First-principles data

Formula	Space group	System	Theory	Defect formation energy [eV]
Chevrel-phase MgMo3Se4	P-1	neutral Se vacancy, Se-rich	r2SCANh	3.42
Mo36N19	Cm, No. 8	neutral N vacancy, in the nitrogen-rich limit	r2SCAN meta-GGA	0.37
CaCdSe2	R-3m	neutral Se vacancy, Se-rich	r2SCAN+rVV10	3.52
ZnBe2Te3	Cc	neutral Te vacancy, Te-rich	HSE06 hybrid DFT	3.55
Ni3Nb7O20	P-1, No. 2	neutral O vacancy, in the oxygen-rich limit	r2SCAN meta-GGA	4.17
Zn2SiS4	C2, No. 5	neutral Zn vacancy, in the zinc-rich limit	r2SCAN meta-GGA	2.53
Bi2ZnTe2S2	R-3m, No. 166	neutral Zn vacancy, in the zinc-rich limit	r2SCAN+rVV10	2.86
SrIr2BeB	P4/mmm, No. 123	neutral Sr vacancy, in the strontium-rich limit	r2SCAN meta-GGA	3.60
MgIrCu	Imma, No. 74	neutral Mg vacancy, in the magnesium-rich limit	DFT (PBEsol)	2.47
Zn2GeTe4	I-4, No. 82	neutral Zn vacancy, in the zinc-rich limit	r2SCAN+rVV10	2.03
SrLaScZrO6	Pc, No. 7	neutral O vacancy, in the oxygen-rich limit	r2SCAN meta-GGA	6.88
alpha-V2O5	Pmmn	neutral O vacancy, O-rich	r2SCAN meta-GGA	2.01
Cu2Cd2Zn5GeS10	C2, No. 5	neutral Cd vacancy, in the cadmium-rich limit	r2SCAN+rVV10	2.17
Pd5Tl3	Cmcm, No. 63	neutral Pd vacancy, in the palladium-rich limit	r2SCAN meta-GGA	0.40
CaMg15Ge16AsN31	P1, No. 1	neutral Ge vacancy, in the germanium-rich limit	r2SCAN meta-GGA	-0.31
InAlSbAs	R3m, No. 160	neutral In vacancy, in the indium-rich limit	r2SCAN+rVV10	3.57